DFT results

PBEsol on rescaled r2SCAN geometries run on Au (gold) (Fm3̄m, no. 225), unsupported (111) film with a thickness of 1.19 nm, made, 5 atomic planes, ordered array of 6.8 O adatoms per nm² on the upper surface (remark: this method missed its lab check on elements' work functions; partly reconstructed from the ideal cut) finished: electron work function W, mean of the top and bottom sides = 5.64 eV